Ru in dilute solid solution in Hf3N2Zr (space group C2/m) was studied in r²SCAN, where its solution energy of Ru equals 1.32 eV, its enthalpy of dissolution per Ru atom at saturation equals 2.92 eV and its relaxation volume of the Ru solute equals 16.4 Å3.

Ru in dilute solid solution in C2SiV4 (space group Cmcm) was studied in r²SCAN, where its solution energy of Ru equals 0.41 eV, its enthalpy of dissolution per Ru atom at saturation equals 1.23 eV and its relaxation volume of the Ru solute equals 3.0 Å3.

Within r²SCAN, Ru in dilute solid solution in N8Zr7 (space group P-1) is found to have a solution energy of Ru of 1.61 eV, an enthalpy of dissolution per Ru atom at saturation of 1.67 eV and a relaxation volume of the Ru solute of -4.5 Å3.

Within r²SCAN, Ru in dilute solid solution in AlN2Ti (space group R-3m) is found to have a solution energy of Ru of 1.06 eV, an enthalpy of dissolution per Ru atom at saturation of 1.06 eV and a relaxation volume of the Ru solute of 0.0 Å3.

Ru in dilute solid solution in GaHf2N (space group P6_3/mmc) was studied in r²SCAN, where its solution energy of Ru equals 0.16 eV, its enthalpy of dissolution per Ru atom at saturation equals 1.26 eV and its relaxation volume of the Ru solute equals -0.5 Å3.

Within r²SCAN, Ru in dilute solid solution in B3Co10Ge (space group Fm-3m) is found to have a solution energy of Ru of 0.10 eV, an enthalpy of dissolution per Ru atom at saturation of 0.60 eV and a relaxation volume of the Ru solute of 4.8 Å3.

Within r²SCAN, a dilute Ru solute in Zr2TiN (space group Immm) is found to have a solution energy of Ru of 0.74 eV, an enthalpy of dissolution per Ru atom at saturation of 2.28 eV and a relaxation volume of the Ru solute of -4.2 Å3.

Within r²SCAN, Ru in dilute solid solution in Hf5N6Zr (space group C2/m) is found to have a solution energy of Ru of 1.87 eV, an enthalpy of dissolution per Ru atom at saturation of 1.87 eV and a relaxation volume of the Ru solute of 3.0 Å3.

Within r²SCAN, Ru in dilute solid solution in Al2Hf6N (space group Fm-3m) is found to have a solution energy of Ru of -0.46 eV, an enthalpy of dissolution per Ru atom at saturation of 1.26 eV and a relaxation volume of the Ru solute of -3.1 Å3.

Within r²SCAN, Ru in dilute solid solution in GaNTa2 (space group P6_3/mmc) is found to have a solution energy of Ru of 0.63 eV, an enthalpy of dissolution per Ru atom at saturation of 1.89 eV and a relaxation volume of the Ru solute of 1.5 Å3.

A dilute Ru solute in TaNb8 (space group I4/mmm) was studied in r²SCAN, where its solution energy of Ru equals -1.15 eV, its enthalpy of dissolution per Ru atom at saturation equals 0.27 eV and its relaxation volume of the Ru solute equals -5.8 Å3.

Ru in dilute solid solution in GeNZr2 (space group P6_3/mmc) was studied in r²SCAN, where its solution energy of Ru equals 0.35 eV, its enthalpy of dissolution per Ru atom at saturation equals 1.17 eV and its relaxation volume of the Ru solute equals -0.1 Å3.